Calculated properties

formula	space group	method	result
CoGaWO6	P42nm	r2SCAN+U	electron occupation of the 5d subshell per tungsten atom 2.9; VBM-referenced center of mass of the occupied W 5d partial DOS -4.76 eV; electron occupation of the 2p subshell per oxygen atom 4.9; VBM-referenced center of mass of the occupied O 2p partial DOS -3.16 eV
MgHfB4	Immm, No. 71	r²SCAN	electron occupation of the 5d subshell per hafnium atom 3.0; Hf 5d-band center vs. EF (occupied states) -3.80 eV; electron occupation of the 2p subshell per boron atom 2.7; B 2p-band center vs. EF (occupied states) -4.34 eV
Sc2ZrCu3Al3	Amm2, No. 38	r²SCAN	electron occupation of the 3d subshell per scandium atom 1.8; Sc 3d-band center vs. EF (occupied states) -1.85 eV; electron occupation of the 4d subshell per zirconium atom 3.2; Zr 4d-band center vs. EF (occupied states) -1.97 eV; electron occupation of the 3d subshell per copper atom 9.7; Cu 3d-band center vs. EF (occupied states) -3.67 eV
MnVS4	C2/m, No. 12	r2SCAN+rVV10	electron occupation of the 3d subshell per manganese atom 5.3; Mn 3d-band center vs. EF (occupied states) -3.59 eV; electron occupation of the 3d subshell per vanadium atom 3.7; V 3d-band center vs. EF (occupied states) -2.59 eV; electron occupation of the 3p subshell per sulfur atom 4.5; S 3p-band center vs. EF (occupied states) -3.25 eV
Sr6SnGe2	Immm	r²SCAN	electron occupation of the 4p subshell per germanium atom 4.0; Ge 4p-band center vs. EF (occupied states) -1.51 eV
MgHf2Nb	P4/mmm, No. 123	r²SCAN	electron occupation of the 5d subshell per hafnium atom 3.1; Hf 5d-band center vs. EF (occupied states) -1.36 eV; electron occupation of the 4d subshell per niobium atom 4.5; Nb 4d-band center vs. EF (occupied states) -1.35 eV
CoNb2S4	Pnnm, No. 58	r²SCAN	electron occupation of the 3d subshell per cobalt atom 7.6; Co 3d-band center vs. EF (occupied states) -2.57 eV; electron occupation of the 4d subshell per niobium atom 4.2; Nb 4d-band center vs. EF (occupied states) -3.45 eV; electron occupation of the 3p subshell per sulfur atom 4.5; S 3p-band center vs. EF (occupied states) -4.48 eV
Ac2RuO6H	P21/c, No. 14	r²SCAN	electron occupation of the 6d subshell per actinium atom 1.0; VBM-referenced center of mass of the occupied Ac 6d partial DOS -3.03 eV; electron occupation of the 5f subshell per actinium atom 0.4; VBM-referenced center of mass of the occupied Ac 5f partial DOS -2.48 eV; electron occupation of the 4d subshell per ruthenium atom 5.5; VBM-referenced center of mass of the occupied Ru 4d partial DOS -3.93 eV
BaFeIrO6	P312, No. 149	r2SCAN+U	electron occupation of the 2p subshell per oxygen atom 4.9; O 2p-band center vs. EF (occupied states) -3.31 eV
AcAg2O4	C2/c, No. 15	r²SCAN	electron occupation of the 4d subshell per silver atom 9.2; VBM-referenced center of mass of the occupied Ag 4d partial DOS -4.35 eV; electron occupation of the 6d subshell per actinium atom 1.0; VBM-referenced center of mass of the occupied Ac 6d partial DOS -3.45 eV; electron occupation of the 5f subshell per actinium atom 0.4; VBM-referenced center of mass of the occupied Ac 5f partial DOS -2.98 eV
SrLaPt2	P21/m, No. 11	r²SCAN	electron occupation of the 5d subshell per lanthanum atom 2.1; La 5d-band center vs. EF (occupied states) -2.97 eV; electron occupation of the 4f subshell per lanthanum atom 0.2; La 4f-band center vs. EF (occupied states) -2.57 eV; electron occupation of the 5d subshell per platinum atom 9.2; Pt 5d-band center vs. EF (occupied states) -3.11 eV
CsTlNbBr6	C2/c, No. 15	r2SCAN+rVV10	electron occupation of the 4p subshell per bromine atom 5.4; VBM-referenced center of mass of the occupied Br 4p partial DOS -3.14 eV
Ti4IrBi2	I4/mcm, No. 140	r²SCAN	electron occupation of the 6p subshell per bismuth atom 3.8; Bi 6p-band center vs. EF (occupied states) -3.07 eV
Rh2PtCu	I-4m2, No. 119	r²SCAN	electron occupation of the 4d subshell per rhodium atom 8.2; Rh 4d-band center vs. EF (occupied states) -2.82 eV; electron occupation of the 5d subshell per platinum atom 8.9; Pt 5d-band center vs. EF (occupied states) -3.79 eV; electron occupation of the 3d subshell per copper atom 9.7; Cu 3d-band center vs. EF (occupied states) -2.53 eV
ScAg7	Fm-3m, No. 225	r²SCAN	electron occupation of the 3d subshell per scandium atom 1.8; Sc 3d-band center vs. EF (occupied states) -2.43 eV; electron occupation of the 4d subshell per silver atom 9.8; Ag 4d-band center vs. EF (occupied states) -4.91 eV
BaPd3Bi2	C2/m	r²SCAN	electron occupation of the 5p subshell per barium atom 6.0; Ba 5p-band center vs. EF (occupied states) -13.62 eV; electron occupation of the 4d subshell per palladium atom 9.4; Pd 4d-band center vs. EF (occupied states) -2.63 eV; electron occupation of the 6s subshell per bismuth atom 1.8; Bi 6s-band center vs. EF (occupied states) -11.13 eV